Simulation summary

HSE06 on r²SCAN+rVV10 geometries predicts that Al,Sc-codoped t-HfO2 (P42/nmc) with 3.12% Al and 3.12% Sc on the cation sublattice and 1.56% of O sites vacant for charge compensation (cell and ions relaxed to zero stress, single Hf30AlScO63 SQS cell) (remark: the same calculation in r2SCAN+rVV10 missed its lab check; the tetragonal cell is distorted, and is tetragonal only on average) has a relative energy (polar Pca2_1 phase = 0) of 20.4 meV per formula unit.
r2SCAN gives the nonpolar orthorhombic Pbcn polymorph of HfO2 at an Mg cation fraction of 3.12% and a compensating O-vacancy site fraction of 1.56% (cell and ions relaxed to zero stress, single Hf31MgO63 SQS cell) (remark: not checked against measurements) a relative energy (polar Pca2_1 phase = 0) of 35.4 meV per formula unit.
r²SCAN+rVV10 gives Hf0.5Zr0.5O2:Lu,Ta (3.12 and 3.12 cat%, respectively) in the monoclinic P21/c phase (cell and ions relaxed to zero stress, single Hf15Zr15LuTaO64 SQS cell) (remark: not checked against measurements) a relative energy (polar Pca2_1 phase = 0) of -37.2 meV per formula unit.
r²SCAN+rVV10 gives Gd,Si-codoped m-Hf0.5Zr0.5O2 (P21/c), 12.5% Gd and 6.25% Si per cation site, compensating V_O on 3.12% of O sites (cell and ions relaxed to zero stress, single Hf13Zr13Gd4Si2O62 SQS cell) (remark: not checked against measurements; a more distorted form of the stress-free polar phase is lower) a relative energy (polar Pca2_1 phase = 0) of 1.7 meV per formula unit.
LDA gives Hf0.5Zr0.5O2 + 9.38 at.% Be (cation basis), orthorhombic Pbca, antipolar, with 4.69% of O sites empty to balance the dopant charge (cell and ions relaxed to zero stress, single Zr15Hf14Be3O61 SQS cell) (remark: not checked against measurements) a relative energy (polar Pca2_1 phase = 0) of -17.4 meV per formula unit.
PBEsol gives tetragonal (P42/nmc) Hf0.5Zr0.5O2 with Gd on 6.25% of the cation sites and F on 3.12% of the anion sites (stress-free, one quasi-random Hf15Zr15Gd2O62F2 cell) (remark: the same calculation in r2SCAN+rVV10 missed its lab check) a relative energy (polar Pca2_1 phase = 0) of 41.8 meV per formula unit.
LDA predicts that HfO2:In,Ta (12.5 and 12.5 cat%, respectively) in the monoclinic P21/c phase (cell and ions relaxed to zero stress, single Hf24In4Ta4O64 SQS cell) (remark: not checked against measurements) has a relative energy (polar Pca2_1 phase = 0) of -36.4 meV per formula unit.
PBEsol gives Y,Ge-codoped m-HfO2 (P21/c), 12.5% Y and 6.25% Ge per cation site, compensating V_O on 3.12% of O sites (cell and ions relaxed to zero stress, single Hf26Y4Ge2O62 SQS cell) (remark: not checked against measurements) a relative energy (polar Pca2_1 phase = 0) of -36.5 meV per formula unit.